DFT (PBEsol) gives CoRhP (No. 129) a V/N of 12 Å³/atom.
r2SCAN meta-GGA predicts that ZnBa₂O₂Cl₂ (No. 12) has a minimum optical phonon frequency ω_min at the Γ point (imaginary modes negative) of 77.98 cm-1, a one-third of the trace of the high-frequency dielectric tensor of 3.274 and a n_∞ (orientational average) of 1.809.
AM05 gives RuMnP₄ (No. 10) a calculated energy gap of 0.0 eV.
PET-OMat-S (machine-learned potential) predicts that Sn₃Hg₅Se₈ (No. 166) (remark: without LO-TO splitting) has a top zone-centre optical mode of 134 cm-1.
HSE06 hybrid DFT gives SnAuAgIn (I-4m2) a ΔE_f of 0.0 eV per atom.
SevenNet-l3i5 (machine-learned potential) predicts that Bi₂AuRuO₆ (No. 146) has a minimum optical phonon frequency ω_min at the Γ point (imaginary modes negative) of 43.48 cm-1.
r2SCAN meta-GGA predicts that NiPtIrSi₃ (No. 160) (remark: without LO-TO splitting) has a top zone-centre optical mode of 423 cm-1.
SevenNet-0 (machine-learned potential) gives WSc₆O₁₂ (No. 148) (+1.8% shear strain between [1-100] and [0001]) (remark: without LO-TO splitting) a top zone-centre optical mode of 781 cm-1.
MACE-MPA-0 (machine-learned potential) gives Ni₂PdSc₃ (No. 123) a V/N of 17 Å³/atom.
SevenNet-0 (machine-learned potential) gives ordered Cd₀.₂₅Zn₀.₇₅Se₀.₇₅Te₀.₂₅ (No. 156) (-0.75% uniaxial strain along [11-20]) (remark: without LO-TO splitting) a top zone-centre optical mode of 204 cm-1.
PET-OMat-S (machine-learned potential) predicts that La2Ni8SiGe (Immm) has a ΔE_f of -0.5 eV per atom.
r2SCAN meta-GGA gives Zr2CuAs4 (P-4m2) (+1.5% biaxial strain in the (001) plane) (remark: without LO-TO splitting) a top zone-centre optical mode of 229 cm-1.